First-principles data

| crystal | functional | remark | log10 of the forward rate constant in s⁻¹ at 200 °C | log10 of the forward rate constant in s⁻¹ at 300 °C | log10 of the forward rate constant in s⁻¹ at 400 °C | base-10 logarithm of the per-site reverse rate constant in s⁻¹ at 300 °C and unit coverages |
|---|---|---|---|---|---|---|
| the reaction Hf(N(CH3)2)(NH)* → Hf(N(CH3)2)N* + H* on Hf/N-terminated HfN(100) | harmonic transition-state theory on r2SCAN+rVV10//rev-vdW-DF2 | the same calculation in rev-vdW-DF2 missed its lab check on barriers; the program warned about an electronic state; the barrier may be too low, as DFT didn't follow the whole path | 1.3 | 3.3 | 4.7 | 5.6 |